| Formula | Symmetry | Functional | Result |
|---|---|---|---|
| Cu(IO3)2·2H2O | P21/c | r2SCAN+rVV10 | mean Bader basin volume V_Bader of Cu 9.4 Å^3; mean Bader basin volume V_Bader of H 1.4 Å^3; mean Bader basin volume V_Bader of I 16.5 Å^3; mean Bader basin volume V_Bader of O 15.1 Å^3 |
| Li3Ca2PaSe6 | C2/m | r2SCAN | mean Bader basin volume V_Bader of Li 4.2 Å^3; mean Bader basin volume V_Bader of Ca 13.6 Å^3; mean Bader basin volume V_Bader of Pa 19.7 Å^3; mean Bader basin volume V_Bader of Se 37.6 Å^3 |
| TlBaMnBr₅ | C2/c | r2SCAN+U+rVV10 | mean Bader basin volume V_Bader of Tl 35.4 Å^3; mean Bader basin volume V_Bader of Ba 28.6 Å^3; mean Bader basin volume V_Bader of Mn 15.3 Å^3; mean Bader basin volume V_Bader of Br 44.0 Å^3 |
| NaAgRuBr₆ | P-31c | r2SCAN+rVV10 | mean Bader basin volume V_Bader of Na 8.9 Å^3; mean Bader basin volume V_Bader of Ag 19.9 Å^3; mean Bader basin volume V_Bader of Ru 14.3 Å^3; mean Bader basin volume V_Bader of Br 32.8 Å^3 |
| MgCrTeO₆ | P-31c | r2SCAN | mean Bader basin volume V_Bader of Mg 4.4 Å^3; mean Bader basin volume V_Bader of Cr 7.3 Å^3; mean Bader basin volume V_Bader of Te 8.5 Å^3; mean Bader basin volume V_Bader of O 11.9 Å^3 |
| Sr₄Bi₁₁ | P-1 | r2SCAN+rVV10 | mean Bader basin volume V_Bader of Sr 21.4 Å^3; mean Bader basin volume V_Bader of Bi 38.0 Å^3 |
| strontium bromide | Pnma | r2SCAN+rVV10 | mean Bader basin volume V_Bader of Sr 19.5 Å^3; mean Bader basin volume V_Bader of Br 40.4 Å^3 |
| Ta₃WMo₈ | P1 | r2SCAN | mean Bader basin volume V_Bader of Ta 15.2 Å^3; mean Bader basin volume V_Bader of W 17.9 Å^3; mean Bader basin volume V_Bader of Mo 16.3 Å^3 |
| Pt₃Ge₂ | Pnma | r2SCAN | mean Bader basin volume V_Bader of Pt 18.3 Å^3; mean Bader basin volume V_Bader of Ge 12.7 Å^3 |
| Y₃Bi₂As | I4/mmm | r2SCAN+rVV10 | mean Bader basin volume V_Bader of Y 16.9 Å^3; mean Bader basin volume V_Bader of Bi 42.7 Å^3; mean Bader basin volume V_Bader of As 37.6 Å^3 |
| CrFeRuGe | F-43m | r2SCAN | mean Bader basin volume V_Bader of Cr 9.5 Å^3; mean Bader basin volume V_Bader of Fe 11.5 Å^3; mean Bader basin volume V_Bader of Ru 16.0 Å^3; mean Bader basin volume V_Bader of Ge 12.8 Å^3 |
| Mn₃Ta₂O₈ | I4₁/a | r2SCAN+U | mean Bader basin volume V_Bader of Mn 10.7 Å^3; mean Bader basin volume V_Bader of Ta 9.1 Å^3; mean Bader basin volume V_Bader of O 13.2 Å^3 |
| Zr6Co2Al | Immm | r2SCAN | mean Bader basin volume V_Bader of Zr 18.5 Å^3; mean Bader basin volume V_Bader of Co 20.2 Å^3; mean Bader basin volume V_Bader of Al 25.5 Å^3 |
| Tl3PaPu3Se8 | R-3m | r2SCAN+rVV10 | mean Bader basin volume V_Bader of Tl 32.2 Å^3; mean Bader basin volume V_Bader of Pa 21.2 Å^3; mean Bader basin volume V_Bader of Pu 21.8 Å^3; mean Bader basin volume V_Bader of Se 35.2 Å^3 |
| AgScTe₂ | P2/m | r2SCAN+rVV10 | mean Bader basin volume V_Bader of Ag 23.3 Å^3; mean Bader basin volume V_Bader of Sc 12.0 Å^3; mean Bader basin volume V_Bader of Te 39.5 Å^3 |
| Ba2CuAu6Ge | R-3m | r2SCAN | mean Bader basin volume V_Bader of Ba 27.4 Å^3; mean Bader basin volume V_Bader of Cu 13.1 Å^3; mean Bader basin volume V_Bader of Au 26.4 Å^3; mean Bader basin volume V_Bader of Ge 14.6 Å^3 |
| Sr₂MgAl | Fm-3m | r2SCAN | mean Bader basin volume V_Bader of Sr 23.2 Å^3; mean Bader basin volume V_Bader of Mg 36.0 Å^3; mean Bader basin volume V_Bader of Al 50.6 Å^3 |
| Cs₄Cu₆S₅ | P31m | r2SCAN+rVV10 | mean Bader basin volume V_Bader of Cs 40.5 Å^3; mean Bader basin volume V_Bader of Cu 21.5 Å^3; mean Bader basin volume V_Bader of S 32.5 Å^3 |
| Ti2CrPt2CuAl2 | P-4m2 | r2SCAN | mean Bader basin volume V_Bader of Ti 9.4 Å^3; mean Bader basin volume V_Bader of Cr 14.0 Å^3; mean Bader basin volume V_Bader of Pt 26.0 Å^3; mean Bader basin volume V_Bader of Cu 14.8 Å^3; mean Bader basin volume V_Bader of Al 6.7 Å^3 |
| Tl₂BaI₄ | Cmmm | r2SCAN+rVV10 | mean Bader basin volume V_Bader of Tl 33.5 Å^3; mean Bader basin volume V_Bader of Ba 29.7 Å^3; mean Bader basin volume V_Bader of I 55.4 Å^3 |
| Mn₃Pt₁₂Au | P4/mmm | r2SCAN | mean Bader basin volume V_Bader of Mn 9.5 Å^3; mean Bader basin volume V_Bader of Pt 16.5 Å^3; mean Bader basin volume V_Bader of Au 15.6 Å^3 |
| Rb2MgSnS4 | I-4 | r2SCAN+rVV10 | mean Bader basin volume V_Bader of Rb 28.5 Å^3; mean Bader basin volume V_Bader of Mg 6.6 Å^3; mean Bader basin volume V_Bader of Sn 18.6 Å^3; mean Bader basin volume V_Bader of S 37.2 Å^3 |
| Mn₂Ni₃P | R-3m | r2SCAN | mean Bader basin volume V_Bader of Mn 11.1 Å^3; mean Bader basin volume V_Bader of Ni 11.5 Å^3; mean Bader basin volume V_Bader of P 13.9 Å^3 |
| SrYCuSe3 | Pnma | r2SCAN | mean Bader basin volume V_Bader of Sr 19.4 Å^3; mean Bader basin volume V_Bader of Y 14.9 Å^3; mean Bader basin volume V_Bader of Cu 14.6 Å^3; mean Bader basin volume V_Bader of Se 32.8 Å^3 |
| La₃Ni₂Pt₁₃ | P6/mmm | r2SCAN | mean Bader basin volume V_Bader of La 19.9 Å^3; mean Bader basin volume V_Bader of Ni 11.5 Å^3; mean Bader basin volume V_Bader of Pt 18.6 Å^3 |
| dysprosium formate | R3m | r2SCAN | mean Bader basin volume V_Bader of Dy 13.3 Å^3; mean Bader basin volume V_Bader of H 4.2 Å^3; mean Bader basin volume V_Bader of C 5.6 Å^3; mean Bader basin volume V_Bader of O 13.2 Å^3 |
| TiNb₂Zn | P4/mmm | r2SCAN | mean Bader basin volume V_Bader of Ti 11.6 Å^3; mean Bader basin volume V_Bader of Nb 18.6 Å^3; mean Bader basin volume V_Bader of Zn 17.7 Å^3 |
| La8As3Te4S | R-3m | r2SCAN+rVV10 | mean Bader basin volume V_Bader of La 23.9 Å^3; mean Bader basin volume V_Bader of As 35.2 Å^3; mean Bader basin volume V_Bader of Te 42.2 Å^3; mean Bader basin volume V_Bader of S 30.3 Å^3 |
| LaCrTiO₆ | P-31c | r2SCAN+U | mean Bader basin volume V_Bader of La 19.0 Å^3; mean Bader basin volume V_Bader of Cr 6.2 Å^3; mean Bader basin volume V_Bader of Ti 6.7 Å^3; mean Bader basin volume V_Bader of O 13.6 Å^3 |
| CrRu₆Ir₂ | C2/m | r2SCAN | mean Bader basin volume V_Bader of Cr 9.8 Å^3; mean Bader basin volume V_Bader of Ru 13.5 Å^3; mean Bader basin volume V_Bader of Ir 15.8 Å^3 |
| Cs₂SnPo₃ | C2/m | r2SCAN+rVV10 | mean Bader basin volume V_Bader of Cs 42.5 Å^3; mean Bader basin volume V_Bader of Sn 29.2 Å^3; mean Bader basin volume V_Bader of Po 57.9 Å^3 |
| Ti₄V₂Al₃N₃ | C2/c | r2SCAN | mean Bader basin volume V_Bader of Ti 9.9 Å^3; mean Bader basin volume V_Bader of V 11.2 Å^3; mean Bader basin volume V_Bader of Al 18.8 Å^3; mean Bader basin volume V_Bader of N 10.5 Å^3 |